Formula  Functional  Segregation energy with respect to a bulk site [eV]  Electron injection barrier shift [eV]
Si$_{0.5}$Ge$_{0.5}$ contacted by an amorphous Ti$_{0.33}$(Si,Ge)0.67 film incorporating boron on silicon site 7 (adjacent to 4 Ti, 2 Ge and 2 Si, sample 4)  HSE06 + SOC  -0.679  0.00142